CaHg2Zn2Te5 (R3m, #160) by DFT-r2SCAN → effective mass of electrons 0.07 m_e